First-principles data

formula; space group; case; theory; result
samarium iron cobalt carbide (Sm₂Fe₅Co₁₂C); #12; -; r2SCAN+DMFT at 600 K with a fixed double counting; "relative change in resistivity for a tenfold reduction in the assumed scattering rate 7 %; DMFT power factor in the paramagnetic state at 600 K 0.0 μW/(cm K²); paramagnetic-state electron thermal conductivity at 600 K from dynamical mean-field theory 15.2 W/mK"
yttrium manganese tin germanide (YMn₆Sn₄Ge₂); #191; -; r2SCAN+DMFT at 600 K with a fixed double counting; "relative change in resistivity for a tenfold reduction in the assumed scattering rate 1 %; DMFT power factor in the paramagnetic state at 600 K 0.1 μW/(cm K²); κe (DMFT, 600 K) 6.36 W/mK"
Nd5CoTe2; I4/mcm; double counting: fixed, bands: r2scan, kelvin: 600; r2SCAN+DMFT at 600 K with a fixed double counting; relative change in resistivity for a tenfold reduction in the assumed scattering rate 71 %
dicalcium ruthenate; #14; -; r2SCAN+DMFT at 600 K; "relative change in resistivity for a tenfold reduction in the assumed scattering rate 20 %; paramagnetic-state electron thermal conductivity at 600 K from dynamical mean-field theory 2.3 W/mK"
C15 HfCo2; Fd-3m; -; r2SCAN+DMFT at 600 K with a fixed double counting; relative change in resistivity for a tenfold reduction in the assumed scattering rate 81 %
iron distannide; #140; double counting: fixed, kelvin: 600; r2SCAN+DMFT at 600 K with a fixed double counting; "relative change in resistivity for a tenfold reduction in the assumed scattering rate 14 %; paramagnetic-state electron thermal conductivity at 600 K from dynamical mean-field theory 10.6 W/mK"
iron cobalt gallium silicide (Fe₄Co₈GaSi₃); #166; -; r2SCAN+DMFT at 600 K with a fixed double counting; "relative change in resistivity for a tenfold reduction in the assumed scattering rate 10 %; DMFT power factor in the paramagnetic state at 600 K 9.0 μW/(cm K²); paramagnetic-state electron thermal conductivity at 600 K from dynamical mean-field theory 9.7 W/mK"
LuMn2; Cmcm; j: 0.95, double counting: fixed, bands: r2scan, kelvin: 600; r2SCAN+DMFT at 600 K with J = 0.95 eV and a fixed double counting; "relative change in resistivity for a tenfold reduction in the assumed scattering rate 3 %; DMFT power factor in the paramagnetic state at 600 K 0.2 μW/(cm K²); paramagnetic-state electron thermal conductivity at 600 K from dynamical mean-field theory 9.1 W/mK"
yttrium cobalt boride (Y₃Co₁₃B₂); #191; -; r2SCAN+DMFT at 600 K with a fixed double counting; "relative change in resistivity for a tenfold reduction in the assumed scattering rate 32 %; paramagnetic-state electron thermal conductivity at 600 K from dynamical mean-field theory 18.0 W/mK"
intermetallic Mn₃Ru; #63; -; r2SCAN+DMFT at 600 K with a fixed double counting; "relative change in resistivity for a tenfold reduction in the assumed scattering rate 3 %; DMFT power factor in the paramagnetic state at 600 K 0.0 μW/(cm K²); paramagnetic-state electron thermal conductivity at 600 K from dynamical mean-field theory 13.8 W/mK"
intermetallic Hf₂TaMn₃; #194; -; r2SCAN+DMFT at 600 K with a fixed double counting; relative change in resistivity for a tenfold reduction in the assumed scattering rate 49 %
FeB; Cmcm; -; r2SCAN+DMFT at 600 K with a fixed double counting; "relative change in resistivity for a tenfold reduction in the assumed scattering rate 22 %; paramagnetic-state electron thermal conductivity at 600 K from dynamical mean-field theory 14.2 W/mK"
manganese cobalt germanide (MnCoGe); #186; j: 1.2, double counting: fixed, bands: r2scan, kelvin: 600; r2SCAN+DMFT at 600 K with J = 1.2 eV and a fixed double counting; "relative change in resistivity for a tenfold reduction in the assumed scattering rate 26 %; DMFT power factor in the paramagnetic state at 600 K 0.5 μW/(cm K²); paramagnetic-state electron thermal conductivity at 600 K from dynamical mean-field theory 11.4 W/mK"
manganese iron germanide (MnFe₂Ge₃); #65; -; r2SCAN+DMFT at 600 K with a fixed double counting; "relative change in resistivity for a tenfold reduction in the assumed scattering rate 14 %; DMFT power factor in the paramagnetic state at 600 K 0.1 μW/(cm K²); paramagnetic-state electron thermal conductivity at 600 K from dynamical mean-field theory 11.6 W/mK"
intermetallic MnFe₂Co₃; #123; j: 0.6, double counting: fixed, bands: r2scan, kelvin: 600; r2SCAN+DMFT at 600 K with J = 0.6 eV and a fixed double counting; "relative change in resistivity for a tenfold reduction in the assumed scattering rate 12 %; DMFT power factor in the paramagnetic state at 600 K 0.7 μW/(cm K²); paramagnetic-state electron thermal conductivity at 600 K from dynamical mean-field theory 22.8 W/mK"
FeCoNi3; Cmcm; -; r2SCAN+DMFT at 600 K with a fixed double counting; "relative change in resistivity for a tenfold reduction in the assumed scattering rate 13 %; DMFT power factor in the paramagnetic state at 600 K 4.1 μW/(cm K²); paramagnetic-state electron thermal conductivity at 600 K from dynamical mean-field theory 22.6 W/mK"
cobalt titanium silicide (Co₂TiSi); #225; -; r2SCAN+DMFT at 600 K with a fixed double counting; relative change in resistivity for a tenfold reduction in the assumed scattering rate 47 %
RuSb₂O₆; #136; double counting: fixed, bands: r2scan, kelvin: 600; r2SCAN+DMFT at 600 K with a fixed double counting; relative change in resistivity for a tenfold reduction in the assumed scattering rate 88 %
intermetallic Fe₃Co₅; #65; -; r2SCAN+DMFT at 600 K with a fixed double counting; "relative change in resistivity for a tenfold reduction in the assumed scattering rate 10 %; DMFT power factor in the paramagnetic state at 600 K 0.0 μW/(cm K²); paramagnetic-state electron thermal conductivity at 600 K from dynamical mean-field theory 20.5 W/mK"
intermetallic MnPd₄; #87; double counting: fixed, bands: pbesol, kelvin: 600; PBEsol+DMFT at 600 K with a fixed double counting; relative change in resistivity for a tenfold reduction in the assumed scattering rate 74 %
intermetallic TiFeNi₆; #225; double counting: fixed, bands: r2scan, kelvin: 600; r2SCAN+DMFT at 600 K with a fixed double counting; "relative change in resistivity for a tenfold reduction in the assumed scattering rate 20 %; paramagnetic-state electron thermal conductivity at 600 K from dynamical mean-field theory 12.0 W/mK"
Fe3GaSi2; P-3m1; double counting: fixed, bands: r2scan, kelvin: 600; r2SCAN+DMFT at 600 K with a fixed double counting; relative change in resistivity for a tenfold reduction in the assumed scattering rate 87 %
HoFe2Ge2; I4/mmm; -; r2SCAN+DMFT at 600 K with a fixed double counting; "relative change in resistivity for a tenfold reduction in the assumed scattering rate 17 %; paramagnetic-state electron thermal conductivity at 600 K from dynamical mean-field theory 8.4 W/mK"
intermetallic Fe₉Co₇; #221; -; r2SCAN+DMFT at 600 K with a fixed double counting; "relative change in resistivity for a tenfold reduction in the assumed scattering rate 9 %; DMFT power factor in the paramagnetic state at 600 K 0.0 μW/(cm K²); paramagnetic-state electron thermal conductivity at 600 K from dynamical mean-field theory 18.7 W/mK"